Simulation summary

| formula | space group | system | theory | E$_{vac}$ − E$_{F}$ [eV] |
|---|---|---|---|---|
| tetragonal barium niobium molybdenum phosphide Ba$_{2}$NbMo$_{3}$P$_{4}$(001) | P4$_{2}$/mcm, No. 132 | - | PBE | 1.5 |
| hexagonal potassium iridium boride KIr$_{3}$B$_{2}$(11$\bar{2}$0) | P6/mmm, No. 191 | - | r2SCAN | 4.0 |
| cubic yttrium rhodium antimonide YRh$_{2}$Sb(111) | Fm$\bar{3}$m, No. 225 | - | r2SCAN | 4.6 |
| tetragonal cesium palladium silicide CsPd$_{2}$Si$_{2}$(001) | I4/mmm, No. 139 | - | r²SCAN+rVV10 | 1.2 |
| hexagonal thulium platinum phosphide TmPtP(11$\bar{2}$2) | P$\bar{6}$m2, No. 187 | - | r2SCAN | 4.0 |
| cubic Ta-Tc compound TaTc(100) | Pm$\bar{3}$m, No. 221 | - | PBE | 3.2 |
| cubic barium palladium antimonide Ba$_{2}$PdSb(211) | Fm$\bar{3}$m, No. 225 | - | r2SCAN | 2.6 |
| hexagonal Cs-Pd-Pb compound CsPd$_{3}$Pb$_{5}$(0001) | P6/mmm, No. 191 | - | r2SCAN | 2.1 |
| CuAu-type CdPd(100) | - | - | PBE | 4.0 |
| Heusler GaVRu$_{2}$(110) | - | - | r²SCAN+rVV10 | 4.8 |
| orthorhombic potassium nickel selenide KNi$_{4}$Se$_{2}$(010) | Cmmm, No. 65 | - | PBE | 1.4 |
| La2Sb | I4/mmm | (001) surface | PBE | 2.4 |
| beta-MoB(130) | Cmcm, No. 63 | - | r²SCAN+rVV10 | 4.8 |
| cubic La-Ni-In compound LaNi$_{4}$In(110) | F$\bar{4}$3m, No. 216 | treated as non-magnetic | r2SCAN | 3.8 |
| hexagonal calcium thorium silicide Ca$_{2}$Th$_{5}$Si$_{12}$(0001) | P6/mmm, No. 191 | - | r²SCAN+rVV10 | 3.4 |
| cubic Zr-Re-Rh compound Zr$_{2}$ReRh(111) | Fm$\bar{3}$m, No. 225 | - | r²SCAN+rVV10 | 3.6 |
| CsCl-type RhSc(110) | - | - | r2SCAN | 4.0 |
| orthorhombic barium palladium hydride BaPdH(010) | Cmcm, No. 63 | - | r2SCAN | 1.9 |
| RaAl2Ge2 | P4/nmm | (110) surface | r2SCAN | 3.7 |
| cubic calcium rhodium silicide CaRhSi(110) | P2$_{1}$3, No. 198 | - | r2SCAN | 2.4 |
| tetragonal potassium yttrium nickel arsenide KYNi$_{4}$As$_{4}$(001) | P4/mmm, No. 123 | treated as non-magnetic | r2SCAN | 1.4 |
| inverse perovskite InLa$_{3}$O(111) | - | - | r²SCAN+rVV10 | 3.3 |
| cubic La-Ac compound La$_{3}$Ac(110) | Pm$\bar{3}$m, No. 221 | - | PBE | 2.9 |
| tetragonal Zr$_{2}$Si$_{2}$AsTe(001) | I4/mmm, No. 139 | - | r2SCAN | 4.9 |